Q: What does r²SCAN give for an O atom (neighbours Ga at 1.84 Å (which has 4 O), Ga at 2.10 Å (4 O), In at 2.10 Å (5 O); 2.43 Å from the defect) at an O vacancy (charge +1; the missing O was bonded to 2 In and 1 Ga; nearest metals Ga at 2.0 Å, In at 2.3 Å, In at 2.6 Å, Zn at 2.8 Å and In at 3.1 Å) in amorphous InGaZnO4 quenched at 270 K/ps (remark: not checked against measurements; a learned potential made the glass; this form is never the stable one in HSE06)?
A: The ¹⁷O isotropic hyperfine coupling constant is -74.4 MHz, the ¹⁷O HFC tensor principal value of least magnitude is -67.3 MHz, the principal ¹⁷O hyperfine coupling constant of intermediate magnitude is -67.6 MHz and the largest-magnitude ¹⁷O A-tensor principal component is -88.3 MHz.